The band of the Si-O stretch of OH bonded to Si (mixed with the motion of the slab's own bonds; 4 modes per cell) at the reacting site after the step In-O-H* + HfCl4 → In-O-HfCl3* + HCl (earlier: InMe3 binds at O-H and loses Me as CH4, then H2O replaces the grafted group's Me with OH, releasing CH4 (twice)) on α-cristobalite SiO2(101) surface with 4.9 single silanol groups per nm² (1.6 nm² surface cell) was studied in rev-vdW-DF2 (remark: not checked against measurements; the product may have lower forms), where its IR intensity per cell from the dynamic dipole normal to the surface equals 94 km/mol.